FePdNi3 [P-1] was studied in r²SCAN, where its average DOS within approximately ±0.4 eV of the Fermi level equals 0.787 states/eV per atom, its spin polarization near E_F equals -63.63 % and its maximum spin magnetic moment on a single atom equals 3.167 μ_B.
The (11-20) face of ScAgSn [P-6m2] (d_slab = 4.7 Å) was studied in r²SCAN, where its surface energy γ equals 1.1 J/m2.
The (10-11) face of Co₂Cu₂Al [R-3m] (d_slab = 4.4 Å) was studied in PBEsol, where its electron work function equals 4.4 eV.
Fe incorporated on the Ni sublattice (Fe_Ni) in delta-Al₃Ni₂ (1-in-18 replacement) was studied in LDA, where its average DOS within approximately ±0.4 eV of the Fermi level equals 0.339 states/eV per atom.